First-principles data

According to HSE06, a P-for-O substitution (PO) in magnesia (charge +1, spin 1, about D3d symmetry, nucleus: Mg with 5 O at 1.93 to 2.15 Å and 1 P at 2.35 Å, 2.35 Å from the atom with the most spin, mean of 6 alike) has a quadrupole coupling eQVzz/h of ²⁵Mg of -7.26 MHz, a field-gradient asymmetry η of 0.01, a net spin on the atom (in its Voronoi cell) of 0.040 electrons, a net s spin on the atom (in its PAW sphere) of 0.002 electrons, a net p spin on the atom (in its PAW sphere) of 0.005 electrons and a net d spin on the atom (in its PAW sphere) of 0.004 electrons.